When NaSr₂InI₂Br₄ (P1) is calculated with hybrid DFT (HSE06), the volume is 40 Å³/atom.